| Formula | Space group | Case | Functional | Remark | Result |
|---|---|---|---|---|---|
| pristine Rh(111) | - | band of the antisymmetric C-H stretch of CH3 bonded to Al (2 modes per cell) at the reacting site after the step AlMe3 → AlMe2* + Me*, supercell cross-section 1.0 nm² | r²SCAN+rVV10 | the product may have lower forms | mean bond distance of the stretching bonds 1.095 Å; longitudinal interatomic force constant (Cartesian IFC) of the bond 30.1 eV/Å² |
| oxygen vacancy near the interface of germanium (001) with GeO2 | - | 5.1 Å into the amorphous GeO2 from interface 2, total charge 0, reaction: Ge-Ge + H2O → Ge-OH + H-Ge | r²SCAN+rVV10 | one path at one site in one model; may include a change elsewhere in the stack; the top is that of the reactants' approach, before the bond breaks; not checked against measurements | relative energy of the transition state (zero: separated neutral site and H2O gas molecule) -0.17 eV |
| the reaction NiCp(NO)* → Ni(NO)* + (Cp)* on Si-terminated NiSi2(111) precovered with 5.2 I per nm² | - | 1.15 nm² cell | harmonic transition-state theory on r²SCAN+rVV10//rev-vdW-DF2 | the same calculation in rev-vdW-DF2 missed its lab check on clean surfaces' barriers; may be too fast, as any rise to the separated fragments isn't counted | log10 of the reactive sticking probability at 300 °C, assuming no blocking by the layer -3.6 |
| OH on the (321) surface of molybdenum precovered with 6.3 bromine atoms per nm² | - | cell cross-section 1.11 nm^2 | r²SCAN+rVV10//rev-vdW-DF2 | the same calculation in rev-vdW-DF2 missed its lab check on clean surfaces | formation energy referenced to gas-phase H2O and H2 -1.50 eV; change in adsorption energy relative to the clean surface (positive = weaker binding) 0.49 eV |
| tetragonal STO | I4/mcm | O monovacancy next to a substitutional Al impurity at the Ti site (V_O–Al_Ti), charge +2, spin 1/2, on the O site with 4 Sr and 2 Ti at a mean 2.49 Å, about C1 symmetry, nucleus: Sr with 12 O at 2.65 to 2.91 Å, 2.79 Å from the atom with the most spin | r²SCAN on HSE06 geometries | some of the distortion may be the host's own | electric quadrupole coupling constant of strontium-87 -13.9 MHz; spin-up minus spin-down electron count in the atom's Voronoi cell -0.004 electrons |
| hydroxylated (-111) surface of monoclinic ZrO2 with 4.5 bridging OH groups per nm² | - | Si atom (bonded to 3 H and N; one of 2 alike) of intact adsorbed trisilylamine, θ = 0.75 nm⁻² | PBEsol ΔSCF on r²SCAN+rVV10 geometries | not checked against measurements | ΔBE(Si 2p3/2) vs. Si bonded to 3 H and N in SiH3(NSi2H6)(g) -1.63 eV |
| single Fe adatom on bare C54-TiSi2(001) | - | with any surface reaction taken into account | r²SCAN+rVV10 | this method missed its lab check; may include a change of the surface itself; it reacts with the surface, and a lower structure may well be missing; the thin slab distorts; the surface is metastable, as it has a lower form | single-atom adsorption strength relative to the gas-phase atom (higher = more strongly bound) 5.01 eV |
| amorphous indium-zinc oxide (1:2 In:Zn) | - | O atom (bonded to 3 In and 1 Zn; to 3 In and 2 Zn without the defect; 3.27 Å from the defect) at interstitial H (charge -1; as H on metal; nearest metals Zn at 1.7 Å, In at 2.0 Å, Zn at 2.7 Å, In at 2.8 Å and Zn at 2.9 Å) | r2SCAN meta-GGA | not checked against measurements; a learned potential made the glass; usually not the lowest form at this charge; includes a lasting rearrangement of the glass; without the cell's charged background, about 0.2 eV higher per unit of positive charge; with the core hole its sign may differ | initial-state O 1s core-level binding energy shift relative to the O average in the defect-free film 0.42 eV; O 1s binding energy shift without final-state effects, relative to the same atom in the absence of the defect 0.47 eV |
| hydroxylated α-cristobalite SiO2(101) (single silanols, 4.9 OH/nm²) | - | band of the O-H stretch of weakly hydrogen-bonded OH bonded to Si (the lower in wavenumber of 2 such; one mode per cell) at the reacting site after the step O-H* + BCl3 → O-BCl2* + HCl, supercell cross-section 1.6 nm² | DFT (PBEsol) | not checked against measurements; the product may have lower forms; rough, from few k-points | infrared intensity per cell, sum of the two in-plane polarizations 810 km/mol |
| tungsten | Im-3m | ordered alloy formed by replacing 1 out of every 16 W atoms with Be, neutral W15Be supercell, space group Pm-3m, uniaxial tension along [100], transverse stresses relaxed | r2SCAN meta-GGA | - | ε_trans along [010] at ε_axial = +15% -4.8 %; ε_trans along [010] at ε_axial = +17.5% -5.8 % |
| zinc-blende SiGe | F-43m | interstitial Mn, an ordered alloy, charge +1, spin 2, about C3v symmetry, nucleus: Mn with 4 Si at 2.40 to 2.52 Å and 6 Ge at 2.81 to 2.83 Å, part of the defect and with the most spin | HSE06 hybrid DFT | not checked against measurements | nuclear quadrupole coupling constant of ⁵⁵Mn -53.5 MHz; η 0.00 |
| niobium trialuminide | I4/mmm | D0₂₂ structure, equibiaxial tensile loading of the (001) plane, plane normal stress-free | r2SCAN meta-GGA | - | tension-positive in-plane direct stress along [100] at the highest stress reached 23.5 GPa; tension-positive in-plane direct stress at right angles to [100] at the highest stress reached 23.5 GPa; shortest Nb–Al bond length at peak stress among bonds present in the unstrained crystal 2.96 Å; max. Nb-Al interatomic distance at max. stress (zero-strain neighbor list) 3.09 Å; shortest Al–Al bond length at peak stress among bonds present in the unstrained crystal 2.96 Å; d_max(Al–Al) at peak stress over the neighbour pairs of the undeformed lattice 3.09 Å |
| clean rutile TiO2(110) surface | - | C atom (in C2H6In; bonded to 3 H and In; one of 2 alike) of the adsorbed product of the step InMe3 → InMe2* + Me*, θ = 0.87 nm⁻² | PBEsol ΔSCF on r²SCAN+rVV10 geometries | its lab check passed, but had no case like this; the product may have lower forms | C 1s binding energy (referenced to the vacuum level of the adsorbate-free surface, calibrated to one measured line) 289.62 eV |
| Al diffusion in bulk Cu | - | - | RPBE+D4 | the same calculation in r2SCAN missed its lab check | overall diffusion activation energy (migration plus any defect formation) 2.45 eV |
| clean β-Ga2O3(010) slab | - | ordered monolayer of the thiol C12H26S (R-SH → RS* + H*, R = dodecyl, H* on a surface anion), molecular coverage 2.91 nm⁻², 2 per periodic cell | rev-vdW-DF2 | - | number of gauche dihedrals in the tail chains 0 per cell; average number of molecule–surface bonds 1.5 per molecule; average length of the bonds between the molecule's sulfur and surface gallium 2.33 Å |
| bare Pnma-NiSi(010) (shortest cell edge along b) | - | surface Ni atom (bonded to 5 Si, and to I of the adsorbate; 0.1 Å above the adsorbate-free surface's top heavy atom) beside reacted TiI4 (split into I2Ti (on Ni and Si), I (on Si) and I (on Ni)), θ = 0.89 nm⁻² | r²SCAN ΔSCF on r²SCAN+rVV10 geometries | its lab check passed, but had no case like this; the thin slab distorts; the surface is metastable, as it has a lower form; its calibration, in a metal, may not carry over; other products may be lower | Ni 2p3/2 core-level binding energy relative to E_F (calibrated against one experimental peak) 852.83 eV |
| dimolybdenum carbide | Pbcn | F interstitial (F_i), alternative low-energy configuration, F coordinated to 6 Mo and 5 C, 1.87 Å from the closest Mo site of the defect-free lattice | r²SCAN+rVV10 on rescaled r²SCAN geometries | not checked against measurements | E − E_ref (no ZPE, ref. = most stable site in r2SCAN, with F adjacent to 3 Mo + 1 C) 0.08 eV |
| TaN(001)/m-HfO2(001)/TaN(001) stack | - | O atom (bonded to 2 Hf at 2.00 to 2.20 Å and 1 Ta at 2.02 Å; 3.7 Å from the defect's centre; 1.8 Å into the monoclinic HfO2(001) from the electrode's outer plane) at Al on Hf's site (3.2 Å into the monoclinic HfO2(001) from the electrode's outer plane) in a stack | r²SCAN ΔSCF | atoms' shifts narrowly missed their lab check; one small model of the interface; the stack has a lower, rebuilt form; includes a wider rearrangement of the stack; atoms move off their sites | change in the same atom's O 1s binding energy on introducing the defect -0.37 eV |
| Ag substituting for one Mo atom at a depth of 1.7 Å in Si-terminated hexagonal MoSi2(10-11) | - | Ag shifts off the site during geometry optimization | RPBE on rescaled rev-vdW-DF2 geometries | the same calculation in rev-vdW-DF2 missed its lab check on pure metals | substitutional formation energy E_form (Ag supplied by solid silver, Mo removed to solid molybdenum) 2.07 eV; E_seg (vs. equivalent site 4.6 Å deep, negative when this site is preferred) -1.38 eV |
| Cl on O's site in amorphous Ga-Zn oxide (Ga:Zn = 1:5) | - | charge +1, as a chloride ion, with Cl bonded to Zn at 2.45 Å, Zn at 2.49 Å, Zn at 2.54 Å | r2SCAN meta-GGA | a learned potential made the glass | highest defect-mode frequency in the harmonic, fixed-host approximation 202 cm⁻¹; net Bader charge of that chlorine atom -0.66 e |
| clean (-111)-oriented monoclinic HfO2 surface | - | surface Hf atom (bonded to 6 O, and to S of the adsorbate; 1.3 Å below the adsorbate-free surface's top heavy atom) beside reacted MeSH (split into CH3S (on Hf) and H (on O)), θ = 0.76 nm⁻² | PBEsol ΔSCF on r²SCAN+rVV10 geometries | its lab check passed, but had no case like this; its calibration, in a metal, may not carry over; other products may be lower; less sure for a transition metal in a compound | Hf 4f7/2 binding energy (referenced to the vacuum level of the adsorbate-free surface, calibrated to one measured line) 21.13 eV |
| W2N | I41/amd | free-standing 1.18 nm thick (001) film, 18 atomic layers, both faces W-terminated and cut 0.14 Å above the next N layer, 300 K, current along the less conductive in-plane <100> axis | RPBE on rescaled r²SCAN geometries | not checked against measurements | ballistic electrical conductance per unit transverse length 8.67 G₀/nm; Sharvin conductance per unit area 0.565 ×10¹⁵ S/m²; bulk-normalized ballistic conductance per area 0.640; fraction of bulk conductivity at the same constant scattering time 0.449 |
| boron arsenide | F-43m | (111)[11-2] shear test under a steady hydrostatic tensile preload of 2 GPa, otherwise free to deform, stress and strain zeroed after preloading | r2SCAN meta-GGA | - | length of the most stretched B–As bond at 38.5% shear strain 2.215 Å; length of the most stretched B–As bond at 42% shear strain 2.239 Å; length of the most stretched B–As bond at 45.5% shear strain 2.264 Å |
| reaction AlCl* → Al* + Cl* on Al-terminated D023-ZrAl3(110) | - | - | harmonic transition-state theory on rev-vdW-DF2 | this method missed its lab check on barriers | log10 of the forward rate constant in s⁻¹ at 200 °C 9.5; log10 of the forward rate constant in s⁻¹ at 300 °C 10.0; log10 of the forward rate constant in s⁻¹ at 400 °C 10.3; log10 of the backward rate constant in site⁻¹ s⁻¹ at 300 °C and unit coverages 7.3; log₁₀ of the surface reaction probability per collision from the gas phase at 300 °C 0.0 |
| bare non-crystalline InGaZnO4 | - | one impact of a neutral 15 eV Ar atom, normal impact, in-plane distance from the aim point 0.86 Å for O (depth 2.0 Å) and 1.02 Å for Zn (depth 2.0 Å), sample at 0 K, depths referenced to the topmost host atom, negative outward | r²SCAN molecular dynamics | the total energy wasn't well conserved; one trajectory, not a mean; a learned potential made the glass | ΔE_pot at 64.7 fs 5.33 eV; ΔE_pot at 82.7 fs 6.79 eV; ΔE_pot at 100.7 fs 6.57 eV; ΔE_pot at 118.7 fs 6.65 eV; ΔE_pot at 136.7 fs 7.08 eV; ΔE_pot at 178.7 fs 6.11 eV |
| initially bare NbN(100), after adsorbing 10.3 H per nm² | - | removal of one surface atom as NbH(g), 0.78 nm² cell | rev-vdW-DF2//r²SCAN+rVV10 | not checked against measurements; a rebuilt layer, which a real surface needn't reach; an upper bound | lowest-energy removal cost among the sites examined, any ligands taken off the surface 8.41 eV |
| CoSi2 | Fm-3m | randomly placed Si vacancies, 12.1 per 100 lattice sites, or 18% of the Si sites, begun with parallel moments | r²SCAN on PBEsol geometries | the lattice partly rebuilt itself on relaxing; a cell changed shape, which a film might not allow; not fully relaxed; this functional tends to overestimate metals' moments | electronic density of states at the Fermi energy, N(E_F) 0.32 states/(eV atom) |
| Ruddlesden-Popper Sr4Ti3O10 with 2 La for Sr and 2 Na for Sr in 2 formula units | - | lowest arrangement found, stress-free, space group Pc, the ideal Ruddlesden-Popper cell's axes a ≤ b | DFT (PBEsol) | not checked against measurements; the Ruddlesden-Popper cell can't hold tilts that may lower it; its symmetry isn't settled; includes local shifts around the defects | average polar shift of Ti in the a direction 0.004 Å; avg. Ti polar shift ∥ b 0.004 Å; site-averaged Ti polar displacement δ_c 0.036 Å |
| amorphous indium-gallium oxide (1:5 In:Ga) | - | Ga atom (bonded to 4 O; to 5 O without the defect; 3.31 Å from the defect) at an O vacancy with two H 3.9 and 4.1 Å away (charge 0; as two H on metals; the missing O was bonded to 3 Ga; the metals nearest to the vacant site are Ga at 2.1 Å, Ga at 2.1 Å, Ga at 2.8 Å, Ga at 2.9 Å and Ga at 2.9 Å) | r2SCAN meta-GGA | such values missed their lab check; a learned potential made the glass; includes a lasting rearrangement of the glass | C_Q(⁷¹Ga) 19.4 MHz; quadrupole asymmetry parameter η 0.51 |
| AlGaSb2 | P-4m2 | substitutional Mn impurity at the Al site (Mn_Al), alloy with an ordered atomic arrangement | r²SCAN+rVV10 with HSE06 band edges | spin-orbit coupling matters here, and is left out; less sure for a partly filled d or f shell; this method missed its lab check | acceptor level (0/1−) above E_v 0.12 eV; acceptor level (0/1−) below E_c 0.97 eV |
| MgO | Fm-3m | F on O's site next to Ti on Mg's site, charge 0, spin 3/2, about Cs symmetry, nucleus: O with 6 Mg at 2.10 to 2.13 Å, 3.58 Å from the atom with the most spin, mean of 2 alike | HSE06 hybrid DFT | - | net p-electron spin within the atom's projector augmented-wave sphere 0.003 electrons |
| sp²-bonded amorphous BN | - | reaction B-N + H2S → B-SH + H-N of one molecule with one B-N bond, lowest value found among bonds of this type | r²SCAN on r²SCAN+rVV10 geometries | barely checked against measurements; the glass is a bond-switching model; probably about 0.2 eV too low, to judge by coupled cluster on molecules | transition state energy E_TS (referenced to the free gas and pristine glass) 0.53 eV |